Crystal & Space group & Method & Result \\
\hline
Ba3In8Ge3 & Immm & r2SCAN & perceptual lightness L* 84; CIELAB a* 0.00; b* value 0.00; CIELAB chroma 0.00 \\
Y4CoGe8 & Pmm2 & r2SCAN & electric field gradient (EFG) V$_{zz}$ at cobalt nuclei 1.52 ×10²¹ V/m²; asymmetry parameter of the electric field gradient at Co 0.17; magnitude of C$_Q$(Co) 15.4 MHz; position of the highest-frequency peak in the cobalt NQR spectrum 3.30 MHz \\
BaMg4Mn6O15 & Im-3m & r²SCAN+U & electric field gradient (EFG) V$_{zz}$ at barium nuclei 0.00 ×10²¹ V/m²; electric field gradient (EFG) V$_{zz}$ at magnesium nuclei 0.85 ×10²¹ V/m²; asymmetry parameter of the electric field gradient at Mg 0.00; magnitude of C$_Q$(Mg) 4.09 MHz; position of the highest-frequency peak in the magnesium NQR spectrum 1.23 MHz; electric field gradient (EFG) V$_{zz}$ at manganese nuclei -1.98 ×10²¹ V/m² \\
Ba$_3$GeO$_4$ & Pmn2$_1$ & r2SCAN & valence-band separation E$_{v1}$ − E$_{v2}$ 0.00 eV \\